Computed values

amorphous InGaZnO4 (cooled at 3 K/ps), O atom (neighbours Ga at 1.87 Å (which has 4 O), Zn at 2.09 Å (4 O), In at 2.15 Å (5 O), In at 2.27 Å (6 O); 2.25 Å from the defect) at an O vacancy (charge +2; the missing O was bonded to 2 In, 1 Ga and 1 Zn; nearest metals In at 2.0 Å, Zn at 2.1 Å, Ga at 2.3 Å, In at 2.8 Å and In at 2.8 Å)
functional: r²SCAN with half a core hole
remark: such values missed their lab check; a learned potential made the glass; includes a lasting rearrangement of the glass
ΔE$_{onset}$ (O K-edge XAS, relative to the same atom without the defect): 0.42 eV
O K-edge XAS centroid shift vs. the same atom in the defect-free structure: -0.11 eV

antipolar orthorhombic (Pbca) Hf0.5Zr0.5O2 with Sr on 3.12% of the cation sites and compensating vacancies on 1.56% of the O sites, clamped to the polar phase's (111) plane at +3% biaxial strain, in its own lowest orientation, one quasi-random Zr16Hf15SrO63 cell
functional: r2SCAN
remark: not checked against measurements
energy relative to the polar orthorhombic Pca2_1 film: 3.7 meV per formula unit

clean C54-TiSi$_{2}$(001), C atom (in C3H8N; bonded to 3 H and N) of reacted Ti(NEtMe)4 (split into C9H24N3Ti (on Si and Ti) and C3H8N (on Ti)), adsorbed at a surface density of 0.64 × 10¹⁴ per cm²
functional: RPBE ΔSCF on r²SCAN+rVV10 geometries
remark: its lab check passed, but had no case like this; the thin slab distorts; the surface is metastable, as it has a lower form; other products may be lower
binding energy of the C 1s photoemission line (zero at the Fermi level, calibrated using one measured line): 285.23 eV

sinoite (N$_{2}$OSi$_{2}$), B$_\text{Si}$–N$_\text{O}$ pair, charge -1, spin 1/2, about C1 symmetry, nucleus: N with 1 B at 1.60 Å and 2 Si at 1.70 to 1.71 Å, 2.43 Å from the atom with the most spin
functional: HSE06
spin-up minus spin-down p occupation in the atom's PAW sphere: 0.041 electrons

the gas-phase protolysis RhF6 + HN(CH3)2 → Rh(N(CH3)2)F5 + HF
functional: ωB97M-V//ωB97X-D3(BJ)
remark: this method missed its lab check on transition metals' reaction enthalpies; spin-contaminated
reaction enthalpy ΔH$_{r}$ (298 K): -298.9 kJ/mol
reaction Gibbs energy Δ$_{r}$G at 100 °C and 1 bar: -295.1 kJ/mol
reaction Gibbs energy Δ$_{r}$G at 200 °C and 1 bar: -294.0 kJ/mol
reaction Gibbs energy Δ$_{r}$G at 300 °C and 1 bar: -293.2 kJ/mol
reaction Gibbs energy Δ$_{r}$G at 400 °C and 1 bar: -292.5 kJ/mol

α-cristobalite SiO2(101) with 4.9 F per nm², etch step (*O)2SiF2 + CF3(g) → (*O)SiF2(CF3) + *O• (CF3• breaking the Si-O back bond, from the Si side; once the site has reacted with 1 HF), 1.63 nm² cell
functional: r²SCAN+rVV10
zero-point contribution to the activation barrier measured from the adsorbed reactant: -0.05 eV
ΔE$_{ZPE}$ of the transition state vs. separated reactants: -0.04 eV
zero-point vibrational energy (ZPVE) correction to the pre-reaction adsorption energy: 0.01 eV
change in zero-point energy from the separated reactants to the product: -0.01 eV

Mg substituted for one N atom 0.8 Å below the N-terminated ε-TaN(10$\bar{1}$1) surface, Mg shifts off the site during geometry optimization
functional: rev-vdW-DF2
remark: this method missed its lab check on pure metals
E$_{f}$(Mg_N) with μ_Mg from bulk Mg and μ_N = E(NH$_{3}$, g) − 3/2 E(H$_{2}$): 1.27 eV

gaseous SiH3(NC4H8), name: (pyrrolidino)silane
functional: binary-encounter-Bethe (BEB) theory on G0W0 levels//ωB97X-D3(BJ)
remark: not checked against measurements
total electron-impact ionization cross section at 70 eV: 17.7 Å²
total electron-impact ionization cross section at 100 eV: 17.1 Å²
total electron-impact ionization cross section at 200 eV: 13.3 Å²
total electron-impact ionization cross section at 500 eV: 7.68 Å²
total electron-impact ionization cross section at 1000 eV: 4.62 Å²

hafnon (HfO$_{4}$Si), Y$_\text{Hf}$–Vac$_\text{O}$ pair, charge 0, spin 1/2, about Cs symmetry, nucleus: O with 1 Si at 1.62 Å and 2 Hf at 2.22 to 2.24 Å, 1.62 Å from the atom with the most spin
functional: DD-PBE0 on HSE06 geometries
remark: this charge is never the stable one
Fermi contact hyperfine coupling a$_{iso}$ of ¹⁷O: -57.6 MHz
¹⁷O dipolar hyperfine coupling T (A∥ = a$_{iso}$ + 2T): -14.2 MHz
¹⁷O C$_{Q}$: 3.66 MHz
net spin within the atom's Voronoi cell: 0.088 electrons

C (space group No. 227), Al$_\text{C}$–Mg$_\text{C}$ pair, charge 0, spin 1/2, about Cs symmetry, nucleus: C with 4 C at 1.53 to 1.55 Å, 2.43 Å from the atom with the most spin, mean of 4 alike
functional: DD-PBE0 on HSE06 geometries
isotropic HFCC for ¹³C: 10.1 MHz
¹³C anisotropic hyperfine parameter b (A∥ = a + 2b): 3.02 MHz
net spin within the atom's Voronoi cell: 0.020 electrons

3-atom tin cluster on the bare (0001) face of β-Si$_{3}$N$_{4}$, prior to any reaction with the substrate
functional: r²SCAN+rVV10
remark: this method missed its lab check; the program warned about an electronic state; the surface is metastable, as it has a lower form
heaped or upright form energy, taken relative to the flat-lying form: 2.89 eV

reaction Hf(CH3O)(MeCp)2(NH)* → Hf(CH3OH)(MeCp)2N* on Hf/N-terminated HfN(100)
functional: r²SCAN+rVV10//rev-vdW-DF2
remark: this method puts whole depositions too far uphill
reaction energy for separately adsorbed reactants and products: 1.94 eV